* ScPdAg (Cmcm): r2SCAN reflectance (450 nm) 43 %, reflectance (550 nm) 45 %, reflectance (633 nm) 54 %, reflectance (650 nm) 55 %
* Fe6Co (R-3): r2SCAN reflectance (450 nm) 51 %, reflectance (550 nm) 53 %, reflectance (633 nm) 55 %, reflectance (650 nm) 55 %